crystal; case; method; remark; ¹⁷O quadrupolar coupling constant C_Q [MHz]
low-density a-InGaZnO4 (ρ = 4.75 g/cm³); "O atom (bonded to 1 In, 1 Ga and 2 Zn; 3.17 Å from the defect) at interstitial H (charge +1; as a hydroxyl; nearest metals Zn at 2.4 Å, Zn at 2.4 Å, Ga at 2.7 Å, In at 2.9 Å and Zn at 3.4 Å)"; LAK on r2SCAN geometries; "such values missed their lab check; a learned potential made the glass"; 2.24